Calculated properties

compound	system	theory	remark	result
the aqueous cleavage of the Si-O bond of Si(OSiH3)3-OH (a cluster model of SiO2) by water (helped by acetic acid)	3 further explicit waters, etchant at 1 mol/L, associative path	r2SCAN-D4/SMD//B3LYP-D4	this method missed its lab check	Gibbs free energy of association of the separated reactants into the reactant complex at 25 °C 8.0 kJ mol⁻¹; Gibbs free energy of the first transition state (Si-O bond formation) relative to the separated reactants at 25 °C 53.4 kJ mol⁻¹; free energy of the adduct intermediate relative to the isolated reactants at 25 °C 48.7 kJ mol⁻¹; free energy of the second transition state (Si–O bond breaking and 2 hydrogen transfers) with respect to the isolated reactants at 25 °C 57.8 kJ mol⁻¹; Gibbs free energy of the product complex relative to the separated reactants at 25 °C 14.9 kJ mol⁻¹
bare rutile GeO2(110)	ordered monolayer of the thiol C10H5F17S (R-SH → RS* + H*, R = 1H,1H,2H,2H-perfluorodecyl, H* on a surface anion), 2.24 molecules per nm², 2 per cell	rev-vdW-DF2	not checked against measurements; sensitive to the slab's thickness	energy change per molecule on reaction of the gas with the uncoated surface (negative if energy is released) -2.16 eV; energy change per unit area on reaction of the gas with the uncoated surface (negative if energy is released) -4.8 eV/nm²
thermal atomic layer deposition of W on W(110) using W(CH3)6, O2 and H2, pulsed in that order	doses: 10 Pa for 2 s then 100 Pa for 10 s then 100 Pa for 10 s, with 5 s purges	a mean-field microkinetic model on RPBE//rev-vdW-DF2 (worse than guessing on published processes)	this model missed its lab check; the model has no sink for the precursor's carbon, so any that stays limits growth; saturation is unsure, as dense layers rebuild the surface; no growth of W, with solid W17O47 favoured; that may be false, as this functional puts deposition too far uphill	net W growth per cycle at 200 °C 0.00 atoms/nm²; net W growth per cycle at 300 °C 0.00 atoms/nm²; net W growth per cycle at 400 °C 0.00 atoms/nm²
amorphous Ga-Zn oxide (Ga:Zn = 1:2)	Ga atom (bonded to 4 O; 2.63 Å from the defect) at an O vacancy holding two H (charge +2; as one H on metal and a hydroxyl; the missing O was bonded to 4 Zn; nearest metals Zn at 1.8 Å, Zn at 1.9 Å, Zn at 2.1 Å, Zn at 2.4 Å and Zn at 3.4 Å)	r²SCAN	such values missed their lab check; a learned potential made the glass	C_Q (e²qQ/h) of ⁷¹Ga 13.1 MHz; quadrupole asymmetry parameter η 0.58
SiH2I2 adsorbed on Si-terminated TaSi2(10-12) precovered with 6.5 I per nm²	1.53 nm² cell	optB88-vdW//rev-vdW-DF2	the same calculation in rev-vdW-DF2 missed its lab check on clean surfaces; the surface itself rearranges; an adsorbed state may be short-lived; it may split as it lands; the search may have missed a lower arrangement of the layer	Ead (negative = bound) -0.59 eV
gaseous InMe2(OMe)	name: methoxodimethylindium	binary-encounter-Bethe (BEB) theory on Hartree-Fock orbitals with an ωB97M-V threshold	not checked against measurements	total electron-impact ionization cross section at 10 eV 0.221 Å²; total electron-impact ionization cross section at 12 eV 0.945 Å²; total electron-impact ionization cross section at 15 eV 2.16 Å²
hydrogen-passivated Si0.5Ge0.5(100)-2×1 surface with a single H bonded to every dimer atom	etch step F2(g) → F (on a further Si) + F (on the site's own Ge), with the surface's Si-Ge and Ge-Si parted, and Si-Ge formed (the first reaction of F2 near the Ge-Ge back bond of (*Ge)(*Si)(*SiH)GeH), at a site with one Ge that starts bonded to H at 1.54, Si at 2.40, Si at 2.46 and Ge at 2.44 Å, 1.22 nm² cell	HSE06-D3(BJ)//r2SCAN+rVV10	its k-points omit Γ, so the gap may be too wide; one random arrangement of the alloy	theoretical HOMO–LUMO gap of the thin slab before the step, including surface states 2.07 eV; slab valence band maximum (VBM) including surface states, relative to vacuum, before reaction -5.27 eV; pre-reaction lowest unoccupied energy level of the slab with respect to vacuum -3.20 eV; theoretical Eg of the thin slab with adsorbed products, surface states included 1.84 eV
the aqueous cleavage of the Si-O bond of Si(GeH3)3-OH (a cluster model of SiGe) by HF	3 further explicit waters, etchant at 1 mol/L, associative path	PBE0-D3(BJ)/SMD//B3LYP-D4	this method missed its lab check	ΔG‡(25 °C, largest rise from reactants or any earlier minimum) 63.6 kJ mol⁻¹; log10 of the Eyring rate constant per bond (s⁻¹) at 25 °C and 1 M etchant 1.6